DFT results

Formula, Method, Remark, ΔH_mix from the Fm-3m end members Ni and Fe [meV atom⁻¹]
tetrataenite (FeNi), PET-OMat-S (machine-learned potential), doubtful: the cell and its end members may not have kept one structure, -111.3
awaruite (FeNi3), PBE, doubtful: the cell and its end members may not have kept one structure, -122.1